Computed values

Formula & Case & Functional & Remark & Isotropic hyperfine coupling constant of ⁶⁷Zn [MHz] & ⁶⁷Zn dipolar hyperfine coupling T (A∥ = a_iso + 2T) [MHz] \\
\hline
zinc oxide (ZnO) & V(O)-Li(Zn) associate, charge 0, spin 1/2, about Cs symmetry, nucleus: Zn with 3 O at 1.94 to 1.95 Å, with the most spin, mean of 2 alike & r²SCAN on HSE06 geometries & this charge is never the stable one; the isotropic part lacks core polarization & 117 & 6.83 \\